[transition-state theory on rev-vdW-DF2//r2SCAN+rVV10 (no better than guessing on published processes)] clean Cu(111) vs. methylated amorphous SiO2 as a proxy for SiOCH, with Si-CH3 and OH densities of 2.8 and 1.4 nm⁻², initial uptake of bis(ethylcyclopentadienyl)ruthenium after the inhibitor benzotriazole (100 Pa; a full layer wherever it stays), precursor pressure of 10 Pa (remark: this method missed its lab check on sticking probabilities; first steps on ideal surfaces, not a film's selectivity; one patch of a glass that a learned potential made; the limits are for a further step that takes 1 s or no time; the slab may have a lower form; this approach missed its lab check on selectivity; uptake on Cu(111) is rough; uptake on SiOCH may be too high): lower limit of log_10[R_uptake(Cu(111))/R_uptake(SiOCH)] at 150 °C = -30.5, upper limit of log10 of the uptake rate on Cu(111) over that on SiOCH at 150 °C = -27.5